Formula & Space group & Case & Method & Remark & Formation enthalpy [eV] \\
\hline
MgSn$_2$O$_4$ & Imma & neutral vacancy on the O sublattice (VO) (3-fold site), vs. pure elements, 28 atoms/cell & DFT-r2SCAN & doubtful: it includes the strain energy of another functional's geometry & 3.6 \\
WMo$_3$Se$_8$ & P$\bar{6}$m2 & neutral W on the Mo site (WMo) (site 1 of 2), vs. pure elements, 48 atoms/cell & DFT (LDA) & doubtful: it includes the strain energy of another functional's geometry & 0.4 \\
Ga$_3$AlP$_4$ & Pmm2 & neutral vacancy on the Ga sublattice (VGa) (site 2 of 2), vs. pure elements, 32 atoms/cell & PET-OMat-S (machine-learned potential) & - & 4.5 \\
Ba4In2S5Te2 & P4/mbm & neutral S-on-Te antisite, 26-atom cell, from the pure elements & PET-OMat-S (machine-learned potential) & - & -0.3 \\
Mo4Se4TeS3 & Cm & neutral Se-on-S antisite (site 3 of 3), 24-atom cell, from the pure elements & r²SCAN+D3(BJ)-ATM & - & 0.5 \\
zinc-blende GaSb & - & neutral Ga on the Sb site (GaSb), 32-atom cell, Sb-rich growth conditions & DFT-PBE & doubtful & 1.5 \\
Hf$_2$ZrCN$_2$ & Imm2 & neutral vacancy on the N sublattice (VN) (site 2 of 2), vs. pure elements, 30 atoms/cell & PET-OMat-S (machine-learned potential) & - & 3.4 \\
RuRh & R-3m & neutral Rh vacancy, 32-atom cell, Ru-rich & TPSS & doubtful: it includes the strain energy of another functional's geometry & 3.1 \\
GaAl$_3$As$_4$ & Amm2 & neutral Al on the Ga site (AlGa), vs. pure elements, 64 atoms/cell & DFT-PBEsol & - & -0.3 \\
CoNiSi$_4$ & Pmmn & neutral Co on the Ni site (CoNi), vs. pure elements, 24 atoms/cell & DFT-PBEsol & - & -0.3 \\
YSc$_2$Ga$_2$N$_5$ & R$\bar{3}$m & neutral H interstitial defect (H$_{\mathrm{i}}$), vs. pure elements, 30 atoms/cell & DFT-PBEsol & - & 0.9 \\
HfNbCN & R3m & neutral B interstitial defect (B$_{\mathrm{i}}$), vs. pure elements, 28 atoms/cell & LAK & doubtful: it includes the strain energy of another functional's geometry & 4.3 \\